First-principles data

According to DFT-r2SCAN, HfZn2 on diamond(111) has an interface energy of 2.32 J/m2.
According to DFT-r2SCAN, the PdSi/Si(111) metal-semiconductor junction, with segregated O has an interface energy of -0.48 J/m2.
At the DFT-r2SCAN level, TiSi on AlGaN2(0001) shows an interface energy of 1.51 J/m2.
At the DFT-r2SCAN level, the MoNi₃/AlGaN₂(0001̄) metal-semiconductor junction shows an interface energy of 2.01 J/m2.
According to DFT-r2SCAN, the Sn/diamond(001) metal-semiconductor junction has an interface energy of 4.28 J/m2.
According to DFT-r2SCAN, WIr on GaN(0001) has an interface energy of 2.46 J/m2.
At the DFT-r2SCAN level, the VSb₂/SiGe(110) metal-semiconductor junction shows an interface energy of 0.92 J/m2.
At the DFT-r2SCAN level, the Mo₃Ga/ZnO(101̄0) metal-semiconductor junction shows an interface energy of 1.77 J/m2.
At the DFT-r2SCAN level, the Dy/SiGe(001) metal-semiconductor junction shows an interface energy of -2.26 J/m2.
At the DFT-r2SCAN level, the Ba/Ga₂AsSb(001) metal-semiconductor junction shows an interface energy of -1.84 J/m2.
At the DFT-r2SCAN level, the Au₂Pb/c-BN(001) metal-semiconductor junction shows an interface energy of 4.60 J/m2.
At the DFT-r2SCAN level, the Cr/AlGaN₂(0001̄) metal-semiconductor junction shows an interface energy of 1.64 J/m2.
According to DFT-r2SCAN, the TiIr₃/AlN(0001̄) metal-semiconductor junction has an interface energy of 2.07 J/m2.
According to DFT-r2SCAN, LaPt2 on Si(110) has an interface energy of -0.01 J/m2.
At the DFT-r2SCAN level, the Cu/ZnO(0001̄) metal-semiconductor junction shows an interface energy of 1.35 J/m2.
According to DFT-r2SCAN, the TiH₂/3C-SiC(001) metal-semiconductor junction has an interface energy of 2.03 J/m2.